Calculated properties

[r2SCAN on HSE06 geometries] aluminum nitride, lithium substituting for aluminum adjacent to a missing nitrogen atom, charge -2, spin 1/2, about Cs symmetry, nucleus: Al with 3 N at 1.90 to 1.92 Å, with the most spin: ²⁷Al nuclear quadrupole coupling constant (NQCC) = -1.30 MHz, atomic spin population (Voronoi partitioning) = 0.270 electrons
[PBEsol on HSE06 geometries] sapphire (aluminum oxide), niobium substituting for aluminum, charge +1, spin 1/2, about C1 symmetry, nucleus: Al with 6 O at 1.84 to 1.98 Å, 3.29 Å from the atom with the most spin: ²⁷Al nuclear quadrupole coupling constant (NQCC) = 2.24 MHz, atomic spin population (Voronoi partitioning) = 0.006 electrons